Compound & Method & Remark & Result \\
\hline
Σ33 (441)[1$\bar{1}$0] CSL symmetric tilt grain boundary in Au (fcc) & PBEsol & not checked against measurements & work of separation 1.83 J m⁻² \\
surface reaction Al(CH$_{3}$)$_{2}$Cl_ads → Al(CH$_{3}$)$_{2}$_ads + Cl_ads on single-crystal Mo(110) & r2SCAN+rVV10//rev-vdW-DF2 & the same calculation in rev-vdW-DF2 missed its lab check; it probably has a faster way to split & barrier height from the adsorbed reactant to the transition state 0.02 eV; energy of the activated complex relative to the reactant in the gas phase -2.29 eV \\